DFT results

When Cu2InScO4 (P-3m1) (on the lattice of Cu2InAlO4) is calculated with r2SCAN+D3(BJ) (remark: without LO-TO splitting), the highest Γ-point phonon frequency is 823 1/cm.
We ran GGA-PBEsol on AuSn$_2$ (I4/mmm) (remark: doubtful: the k-mesh, or the interpolation on it, may be too coarse) and found that its DOS near E$_F$ (about ±0.2 eV) is 0.345 states/eV per atom and its avg. Fermi velocity v$_F$ is 9.743 10⁵ m/s.
We ran PW91 on Ba$_2$LaTi$_3$O$_8$ (P4/mmm) and found that its computed band-gap energy is 0.00 eV.
We ran MACE-MPA-0 (machine-learned potential) on Li$_2$CdMn$_3$O$_8$ (R$\bar{3}$m) (biaxially strained by +3% in the (11$\bar{2}$0) plane) and found that its volume is 12.4 Å3/atom.
When cubic lanthanum aluminate (uniaxially strained by -3% along [110]) is calculated with GGA-PBE, the ΔE vs. the undeformed cell is 11.12 meV per atom and the tension-positive uniaxial stress is -10.71 GPa.
When zinc-blende CdS (F-43m) (-3% uniaxial strain along [001]) is calculated with WC, the computed min. direct gap is 0.898 eV. Measurements on unstrained CdS (cubic, F-43m) find a band gap of 2.41 eV.
When wurtzite aluminum phosphide (biaxially strained by -1% in the (0001) plane) is calculated with GFN1-xTB (tight binding), the volume is 21.2 Å3/atom.
We ran SevenNet-l3i5 (machine-learned potential) on HfTiNbN3 (P3m1) and found that its heat of formation is -1.48 eV/atom.
When cadmium telluride is calculated with GGA-PBE, the lattice parameter a is 6.618 Å, the mass density is 5.499 g/cm^3, the average nearest-neighbor distance ⟨d$_{NN}$⟩ is 2.866 Å, the d$_{min}$(Te–first shell) is 2.866 Å and the maximum distance from Te to its first-shell neighbors is 2.866 Å. When it is measured, a = 6.477 Å (cubic) and the density is 5.86 g/cm³ (300 K).
We ran AM05 on Be$_2$Zn$_3$S$_3$Se$_2$ (R3m) (biaxially strained by -2.25% in the (0001) plane) and found that its ΔE vs. the undeformed cell is 9.407 meV per atom and its average in-plane normal stress (+ tensile, − compressive) is -3.863 GPa.
When Ga$_2$AlAs$_3$ (P6$_3$mc) is calculated with r²SCAN, the heat of formation is -0.50 eV/atom.
When Ga$_2$PI (R3m) is calculated with DFT-LDA, the computed band-gap energy is 0.44 eV.
When Pd$_6$GeBi (R$\bar{3}$m) (biaxially strained by +3% in the (0001) plane) is calculated with MACE-MPA-0 (machine-learned potential), the volume is 17.3 Å3/atom.
We ran EAM (force field) on Pt3Ni3Al2 (Pmmm) and found that its shear modulus (VRH average) is 49.75 GPa and its modulus of elasticity (Hill average) is 136.0 GPa.
We ran GGA-PBE on AgNiAsBr (R3m) (at 6 GPa) and found that its volume is 18.6 Å3/atom.
We ran HSE06@PBE on Sn$_5$S$_3$Se$_7$ (Cm) and found that its computed min. direct gap is 1.404 eV.